Q: What does r2SCAN meta-GGA give for tetragonal La4HfN5 (space group I4, #79)?
A: The polarization contrast in reflectance at 633 nm is 2 points, the mean imaginary relative permittivity ε″ due to interband transitions in the 800–2500 nm range is 2.84, the ⟨σ_abs⟩/V over the 700–1350 nm band for a small sphere in H₂O is 12.0 μm² per μm³ and the ⟨σ_abs⟩/V over the 400–700 nm band for a small sphere in H₂O is 6.8 μm² per μm³.

Q: What does r2SCAN meta-GGA give for trigonal Ca4Sb2O9 (space group P-3c1, #165)?
A: The modulus of rigidity is 56 GPa and the elastic modulus is 146 GPa.

Task: estimate the r2SCAN+rVV10 result for orthorhombic AgZnInSe3 (310) (space group C222_1, #20).
Answer: ionization potential (IP) 5.8 eV

Task: estimate the r2SCAN+rVV10 result for cubic Sc2RhIn (space group Fm-3m, #225).
Answer: theoretical density 6.67 g/cm^3, formation energy with respect to competing phases 134 meV per atom, cohesive energy per atom 4.91 eV atom⁻¹ and N(E_F) 0.55 per eV per atom

Q: What does DFT (PBEsol) give for CrB-type NbB?
A: The theoretical density is 7.67 g/cm^3, the formation energy with respect to competing phases is -45 meV per atom and the N(E_F) is 0.24 per eV per atom.
Experiment gives NbB (Cmcm) a density of 7.57 g/cm³ (δ, orthorhombic, theoretical density from lattice).

Q: What does r2SCAN meta-GGA give for orthorhombic Hf3AlO (space group Cmcm, #63)?
A: The formation energy per atom is -1.3 eV atom⁻¹.

Q: What does r2SCAN meta-GGA give for cubic Na2Pd6P (space group Fm-3m, #225)?
A: The formation energy per atom is -0.4 eV atom⁻¹.

Task: estimate the r2SCAN meta-GGA result for orthorhombic MgBe2Se3 (space group Cmc2_1, #36).
Answer: magnetization M 0.0 Bohr magnetons per atom

Q: What does r2SCAN+U give for K2ZrV2O8 (space group P-3m1) (no spin)?
A: The atomic volume is 19 Å3/atom.

Q: What does HSE06 hybrid DFT give for monoclinic Ti9SnO20 (space group C2/m, #12)?
A: The formation energy per atom is -3.0 eV atom⁻¹.

Task: estimate the r2SCAN, with independent particles result for tetragonal Ba2IrO4 (space group I4/mmm, #139).
Answer: imaginary part of the film's refractive index at 193 nm 1.29, Re(ñ) of the film at 193 nm 2.38 and absorber thickness for OD = 3 at λ = 193 nm 80 nm

Q: What does r2SCAN meta-GGA give for hexagonal Nb4GaGeC2 (space group P-6m2, #187)?
A: The formation energy per atom is -0.6 eV atom⁻¹.